Simulation summary

Ta2WVC2 in Pm by v2-sregTM => calculated band gap 0.0 eV
MgPb3Se3Te in R3m by mBEEF => formation energy -0.6 eV per atom